First-principles data

compound; space group; theory; remark; energy of mixing from Sn2Si3C5 and Sn2Si3Ge5 in the P3m1 structure [meV/atom]
Sn2Si3Ge4C; P3m1; GGA-PBE; doubtful: the cell and its end members may not have kept one structure; 239.1